PBE+D3(BJ) run on HP3-silicon disulfide, (1 1 0)-oriented surface, 13.3 Å slab (remark: doubtful: it includes the strain energy of another functional's geometry) finished: specific surface energy = 0.80 J/m2
HSE06 run on orthorhombic SnHfO4 (Cmmm), (0 1 0)-oriented surface, 6.9 Å slab finished: EA = 4.54 eV